Calculated properties

Formula & Space group & System & Theory & Remark & net spin magnetisation per cell [μB] & Highest spin magnetic moment among all atomic sites [μB] \\
\hline
ordered In0.5Sc0.5N & Cm & Ge(N) (site 2 of 6), 1 in 18 & RPBE & doubtful: the moment doesn't fit the electron count, so bands are partly filled on this k-mesh & 0.839 & 0.304 \\
demicheleite-(I) (BiSI) & Pnma & Se(I), 1 in 8 & r2SCAN+D4 & - & 1 & 0.485 \\
Li7BiO6 & R3 & Cl substituting for O (5-fold site), 1 in 12 & DFT-r2SCAN & - & 1 & 0.172 \\
ordered SnS1.5Se0.5 & P2/m & Bi(Se), 1 in 4 & DFT-r2SCAN & doubtful & 0.452 & 0.153 \\